Computed values

NbHTeSe (R3m) by r²SCAN+rVV10 => in-plane (ab) hole effective mass 0.75 m0, c-axis hole effective mass 1.1 m0
YAgP₂S₆ (P-31c) by r²SCAN+rVV10 => ΔE(VB1–VB2) 0.00 eV
V₂CrPd₉ (P4/mmm) by r2SCAN meta-GGA => ω_p 3.44 eV, root-mean-square Fermi velocity 2.68 ×10⁵ m/s, ρ_0λ product 12.6 ×10⁻¹⁶ Ω m², minimum plasma energy ħω_p 2.60 eV, maximum Drude plasma frequency 3.79 eV, resistivity–mean free path product along the best axis 10.6 ×10⁻¹⁶ Ω m²
B₃N₃Cl₆ (R3) by r²SCAN+rVV10 => d_NN(B–N) 1.44 Å, d_NN(N–Cl) 1.71 Å, d_NN(B–Cl) 1.74 Å
CaAgSb (P6₃/mmc) by r²SCAN+rVV10 => imaginary part of the interband dielectric function at 3 eV 15, imaginary part of the interband dielectric function at 5 eV 6.2
NbRhPdCu (I-4m2) by r2SCAN meta-GGA => electron occupation of the 3d subshell per copper atom 9.7, occupied Cu 3d band center relative to the Fermi level -2.95 eV
NpBrCl₂ (Cc) by r²SCAN+U => average Bader volume per Np atom 21.7 Å^3, average Bader volume per Br atom 42.0 Å^3, average Bader volume per Cl atom 36.2 Å^3
SrUS3 (Pnma) by r2SCAN meta-GGA => formation energy -2.09 eV atom⁻¹
Y₃ScIn₂ (Cmmm) by r2SCAN meta-GGA => volume per atom 27.2 Å³ per atom
C₈H₄F₄O (P2₁/c) by r²SCAN+rVV10 => electron occupation of the 2p subshell per fluorine atom 5.2, mean energy of the filled fluorine 2p states measured from the valence band edge -5.60 eV
K₂AmTe₃O₁₂ (R-3m) by r2SCAN meta-GGA => formation energy -1.60 eV atom⁻¹
ordered LaIr₂As₁.₅P₀.₅ (P-4m2) by r2SCAN meta-GGA => real part of the relative permittivity at 633 nm 7.3, ε″(633 nm) 19